DFT results

Zn2BaSb2 (Pnma, #62), neutral Ba-site vacancy (V_Ba), Ba-rich conditions
functional: r2SCAN+rVV10
ΔEf without atomic relaxation: 3.58 eV

HgCd2S3 (Cc), interstitial H
functional: r2SCAN+rVV10 with HSE06 band edges
(1+/0) level relative to the valence band maximum: 1.51 eV
(1+/0) level's depth below the conduction band minimum: 0.01 eV

CaMg3(CO3)4 (R32), O vacancy, site 18f at 0.01 0.21 0.18
functional: r2SCAN with HSE06 band edges
remark: further charges may be stable
zero-phonon energy for electron capture at a centre of charge +2: 4.45 eV
E_rel (e⁻ capture at q = +2): 3.07 eV
average phonon energy for electron capture in charge state +2: 63 meV
lower bound to the Huang-Rhys S factor for electron capture at a centre in charge state +2: 48.7
classical barrier for electron capture by multiphonon emission at a center of charge +2: 0.16 eV
peak emission energy Eem for electron capture at charge +2 (if radiative): 1.39 eV

delta-gadolinium disilicate (Pnma, #62), (100) surface plane, top layer Si, then 2 O
functional: r2SCAN
surface formation energy: 1.16 J/m^2